compound, space group, functional, remark, magnetic moment per atom [μB/atom]
EuAu2, "Imma, no. 74", DFT (r2SCAN), -, 2.35
aluminum orthoborate, "C2/c, no. 15", DFT (r2SCAN), -, 0.00
NaFe4S4, "P1, no. 1", r2SCAN+rVV10, -, 0.00
LiBaSF, R-3m, hybrid DFT (HSE06), -, 0.00
LiBe2H5, "C2221, no. 20", DFT-PBE, -, 0.00
Li4Eu2InSb, "R-3m, no. 166", DFT (r2SCAN), -, 0.00
RbBiF6, R-3m, DFT-PBE, -, 0.00
KCaPS4, "P21/m, no. 11", DFT-PBE, -, 0.00
KNiAs, Pnma, DFT (r2SCAN), -, 0.15
Mn3Fe2GeO8, "R3m, no. 160", r2SCAN+U, -, 1.07
Tb3Ni2Sb2As, "R3m, no. 160", DFT (r2SCAN), 4f moments left out, 0.00
wurtsalt ZnZrN2, "P3m1, no. 156", DFT (r2SCAN), -, 0.00
LiMnFeF6, "R3, no. 146", r2SCAN+U, -, 0.00
La2MgBe2Si2O10, "P21/c, no. 14", DFT (r2SCAN), -, 0.00
Mg(ClO3)2·2H2O, "P21/c, no. 14", r2SCAN+rVV10, -, 0.00
K4CdZnS4, Pccm, r2SCAN+rVV10, -, 0.00
TlCrCl3, I4/mcm, r2SCAN+U, -, 0.80
NbMoSe2I2, "Imm2, no. 44", r2SCAN+rVV10, -, 0.00
(S8)3(AsI3), "R3m, no. 160", r2SCAN+D4, -, 0.00
MgCN2, I-42d, DFT-PBE, -, 0.00
Ir2Sn, "Pnma, no. 62", DFT-PBE, -, 0.00
LiLa2TaO6, R-3, hybrid DFT (HSE06), -, 0.00
magnesium tungstate, "F-43m, no. 216", DFT-PBE, -, 0.00
LuZr2N2, "Immm, no. 71", DFT (r2SCAN), -, 0.00